When a (110) slab of Mg-Au-Bi compound MgAu2Bi [P4/mmm, tetragonal] (7.3 Å slab) is calculated with r²SCAN, the density of states within about 0.2 eV of the Fermi energy is 0.364 states/eV per atom.
When LaRhSn3 [I4mm] is calculated with r²SCAN+D3(BJ)-ATM+SOC, the density of states within about 0.2 eV of the Fermi energy is 0.337 states/eV per atom.